the reaction RuCp2* → Ru(cyclo[CCHCHCHCH])(Cp)* + H* on Ru(0001) precovered with 10.1 O per nm² (1.59 nm² cell) was studied in rev-vdW-DF2 (remark: the barrier may be too low, as DFT didn't follow the whole path), where its carbon-hydrogen distance in the activated complex (bond being broken) equals 1.70 Å, its magnitude of the TS imaginary frequency with the slab atoms held fixed equals 317 cm^-1, its net adsorbate charge at the transition state from Bader analysis equals 0.44 e and its ΔE_ZPE‡ for the forward reaction equals -0.11 eV.